Computed values

r²SCAN+rVV10 gives HNiO2 (space group Pmn21) a D(E) averaged from about 0.2 eV below to about 0.2 eV above EF of 0.259 states/eV per atom.

PET-OMat-S (machine-learned potential) predicts that YSc3Sb3Te (space group Immm) (Immm ordered phase, 50% dissimilar pairs) has a ΔEf of -1.04 eV/atom.

RPA@r²SCAN gives Ti2C (dititanium carbide) (space group P-3m1) a ΔEf of -0.64 eV/atom.

DFT (r2SCAN) gives LaAu4Ag (space group F-43m) a D(E) averaged from about 0.2 eV below to about 0.2 eV above EF of 0.540 states/eV per atom, an isotropic shear modulus μ (Hill approximation) of 18.76 GPa, an isotropic Young's modulus in the Voigt–Reuss–Hill (VRH) scheme of 53.39 GPa, an elastic constant C11 of 142.2 GPa, an elastic constant C12 of 101.5 GPa and an elastic constant C44 of 17.78 GPa.

sX-LDA predicts that chalcopyrite CdSnAs2 (space group I-42d) has a cell volume per atom of 27.4 Å^3/atom.

PET-OMat-S (machine-learned potential) predicts that W (tungsten) (uniaxial strain ∥ [111]: -1.5%) has a ΔE vs. the undeformed cell of 4.245 meV per atom and a stress along the uniaxial loading direction (positive for tension) of -5.782 GPa.

PET-OMat-S (machine-learned potential) gives Al2TaC2 (space group C2/c) an incompressibility of 138 GPa.

SOGGA predicts that IrRh3 (space group Pm-3m) has an incompressibility of 333 GPa.

hybrid DFT (HSE06) predicts that Sc2GeO5 (space group C2/c) (uniaxial strain ∥ [010]: -2%) has an effective mass of electrons of 0.73 m0.

DFT (PBEsol) gives Sc2SbS (space group Pmmn) a D(E) averaged from about 0.2 eV below to about 0.2 eV above EF of 0.552 states/eV per atom, an isotropic shear modulus μ (Hill approximation) of 50.10 GPa, an isotropic Young's modulus in the Voigt–Reuss–Hill (VRH) scheme of 125.1 GPa, an isotropic Poisson ratio (VRH) of 0.249, a polycrystalline longitudinal sound velocity of 5.581 km s⁻¹ and a polycrystalline transverse sound velocity of 3.227 km s⁻¹.

DFT (r2SCAN) predicts that Hf2TiVO8 (space group Pmmm) has a crystallographic density Dx of 7.150 g/cm3, a mean nearest-neighbour distance of 1.973 Å, an a of 6.147 Å, a cell length b of 6.633 Å and a cell parameter along the c axis of 6.650 Å.

PBEsol+DMFT gives La3RhSe2 (space group I4/mmm) a largest persistent d-electron local moment in the paramagnet of 0.000 μ_B, a largest unscreened (instantaneous) d-shell local moment of 1.181 μ_B and a quasiparticle mass enhancement of 1.012.